The (112̄0) surface plane of trigonal zinc silicon nitride (P3m1) (9.2 Å thin film) was studied in DFT-PBE, where its mean nearest-neighbour distance equals 1.774 Å, its slab thickness d between the centres of the outermost atoms equals 8.355 Å and its minimum nearest-neighbour distance equals 1.643 Å.

Ti substituting for Sn in AgSnSe2 (R-3m) (25% Ti) was studied in DFT (r2SCAN), where its electronic density of states near the Fermi level (within about 0.4 eV) equals 0.277 states/eV per atom.

Ta2AsP (Imm2) was studied in PET-OMat-S (machine-learned potential), where its formation energy from the elements equals -0.72 eV per atom.

The (010) surface plane of orthorhombic HfPdSi (Pnma) (7.8 Å thin film) was studied in MACE-MPA-0 (machine-learned potential), where its surface energy σ equals 2.11 J m-2.